Simulation summary

Compound; Symmetry; Method; Result
Y5Rh2Au2; Cmce, no. 64; r2SCAN; formation enthalpy -0.82 eV per atom
Na2CoTiF8; Cmmm, no. 65; r2SCAN+U; average volume per atom 13.1 Å³ per atom
Y2Pd2Sn; C2/c, no. 15; r2SCAN; "number of electrons in occupied 4d states per Y atom 1.9; normalized first moment of the occupied Y 4d projected density of states about EF -2.49 eV; number of electrons in occupied 4d states per Pd atom 9.3; normalized first moment of the occupied Pd 4d projected density of states about EF -3.54 eV; number of electrons in occupied 5s states per Sn atom 1.3; normalized first moment of the occupied Sn 5s projected density of states about EF -8.03 eV"
Fe2PtCu; Pmmn, no. 59; r2SCAN; "D(EF) with spin-orbit interaction 0.49 per eV per atom; atomization energy per atom with SOC 4.68 eV per atom"